Calculated properties

Compound	Symmetry	Case	Functional	Remark	Result
delta′-NbN	P63/mmc	+2.4% biaxial strain in the (0001) plane, other dimensions held	PET-MAD-S 1.6 (machine-learned potential)	-	E_strained − E_unstrained 24.61 meV/atom; average in-plane normal stress (+ tensile, − compressive) 14.81 GPa
TiCo	Pm3̄m	(001)-plane biaxial strain: -0.75%	MEAM (force field)	-	E_strained − E_unstrained 1.411 meV/atom; average in-plane normal stress (+ tensile, − compressive) -2.399 GPa
Cd₅HgS₆	P3m1	strained +2.25% in shear between [0001] and [112̄0]	MACE-MPA-0 (machine-learned potential)	-	E_strained − E_unstrained 0.532 meV/atom; shear stress 0.286 GPa
Mn₆SiSnC₂	P4/mmm	(001)-plane biaxial strain: +1.2%	PBEsol	doubtful	E_strained − E_unstrained 5.459 meV/atom